DFT results

Q: What does HSE06 give for NaMoF4 in P21/c?
A: The computed band gap is 4.05 eV.

Task: estimate the r²SCAN+rVV10 result for Cs4PtH6 in Im-3m.
Answer: states at the Fermi level 0.40 per eV per atom

Task: estimate the r²SCAN+U+rVV10 result for FeWCl5 in C2/c.
Answer: electron mass within layers 44 m_e, electron density of states mass 18 m_e, effective density of conduction states at 300 K 1.9e+21 per cm³, distance to the next conduction band of its spin 0.00 eV, distance to the conduction bottom of the other spin 0.01 eV and hole mass 4.0 m_e

Task: estimate the r²SCAN+U shifted to the HSE06 gap result for BaVF6 in C2/m.
Answer: refractive index at 589 nm (at 31° from a) 1.61, refractive index at 589 nm (along b) 1.62 and refractive index at 589 nm (at 44° from c) 1.64